According to HSE, the Ga vacancy plus 3 H near the interface of Al$_{2}$O$_{3}$ on GaN(0001) (at a depth of 3.4 Å in GaN, measured from interface 1 between its Ga face (0001) and Al$_{2}$O$_{3}$) (remark: one site in one model; shallow levels aren't counted; includes a wider rearrangement of the stack) has an equilibrium charge state with E$_{F}$ = E$_{VBM}$ of GaN of 2 e and a thermodynamically stable charge state at E$_{F}$ = E$_{CBM}$ in GaN of 0.00 e. At the HISS level, the H-decorated V_N near the interface between Si$_{3}$N$_{4}$ and the polar GaN surfaces (1.2 Å from the Ga-face GaN (0001) interface (interface 1) into the amorphous Si$_{3}$N$_{4}$) (remark: one site in one model; shallow levels aren't counted; the passivant doesn't stay bonded at the defect) shows an equilibrium charge state with E$_{F}$ = E$_{VBM}$ of GaN of 2 e and a thermodynamically stable charge state at E$_{F}$ = E$_{CBM}$ in GaN of 0.00 e.